## cubic NiMn2S4 (Fd-3m)
LDA results
remark: doubtful: it includes the strain energy of another functional's geometry
formation energy: -0.68 eV atom⁻¹

## Cd3B2Ge3C2 (P-6m2), at 4.5 GPa
SCAN results
average DOS within approximately ±0.2 eV of the Fermi level: 0.307 states/eV per atom